First-principles data

Mg-Sn co-doped h-BN-like AlN (8.33% Mg, 8.33% Sn of cation sites), constrained to be planar, stress-free, one quasi-random Al40Mg4Sn4N48 cell by r²SCAN+rVV10 (remark: not checked against measurements) → ΔE relative to wurtzite 216.3 meV per formula unit